DFT results

Compound	Case	Functional	Remark	Energy relative to AbCaB CaBcA stacking [meV per unit cell]	van der Waals gap (distance between facing atomic planes) [Å]
parallel bilayer of Bi2Te3 in AbCaB AbCaB stacking	sites lettered from the bottom, anions in capitals	optB86b-vdW	not checked against measurements; sensitive to the choice of valence shells	47.58	3.071